Formula & System & Functional & Remark & Result \\
\hline
B1 MgO & N dopant on an O site complexed with a Ga dopant on a Mg site, charge -1, spin 1/2, about C4v symmetry, nucleus: O with 5 Mg at 2.02 to 2.11 Å and 1 Ga at 2.22 Å, 2.22 Å from the atom with the most spin, mean of 4 alike & DFT-HSE06 & this charge is never the stable one & isotropic ¹⁷O hyperfine coupling a -102 MHz; axial ¹⁷O hyperfine coupling b (A∥ = a + 2b) -8.76 MHz; quadrupole coupling eQVzz/h of ¹⁷O -0.56 MHz; field-gradient asymmetry η 0.81; net spin on the atom (in its Voronoi cell) 0.065 electrons; net s spin on the atom (in its PAW sphere) 0.011 electrons \\
monoclinic HfO$_2$ & O-site vacancy complexed with a W dopant on a Hf site, on the O site with 4 Hf neighbours at a mean 2.20 Å, net spin 2 μB at charge +2 and 1 μB at charge +1, in a metastable form at charge +2 & DFT-HSE06 & such values missed their lab check & relaxation energy (charge +2, from the geometry of charge +1) 1.07 eV; Huang Rhys factor (charge +2, from the geometry of charge +1) 40; effective phonon energy (charge +2, along the +2/+1 configuration coordinate) 22 meV; relaxation energy (charge +1, from the geometry of charge +2) 1.11 eV; Huang Rhys factor (charge +1, from the geometry of charge +2) 37; effective phonon energy (charge +1, along the +2/+1 configuration coordinate) 24 meV \\
thermal ALD of CoAl on Al/Co-terminated CoAl(110) from Co2(CO)8, then Al(C2H5)3 & doses: 10 Pa for 2 s then 100 Pa for 10 s, with 5 s purges & a mean-field microkinetic model on RPBE//rev-vdW-DF2 (worse than guessing on published processes) & this model missed its lab check; growth from the precursor alone may be false; the model has no sink for the precursor's carbon, so any that stays limits growth; unlimited, CVD-like growth from an endless supply of gas, off the film's composition, with solid C favoured & net Al growth per cycle (400 °C) 2.4 atoms/nm² \\
hydroxylated α-cristobalite SiO$_2$(101) (single silanols, 4.9 OH/nm²) & band of the antisymmetric C-H stretch of CH3 bonded to Ga (4 modes per cell) at the reacting site after the step Hf-O-H* + GaMe3 → Hf-O-GaMe2* + CH4 (earlier: HfCl4 binds at O-H and loses Cl as HCl, then H2O replaces the grafted group's Cl with OH, releasing HCl (three times)), 1.6 nm² cell & r²SCAN+rVV10 & the product may have lower forms & mean length of the stretching bonds 1.093 Å; Cartesian force constant between the bond's two atoms (along the bond) 30.4 eV/Å² \\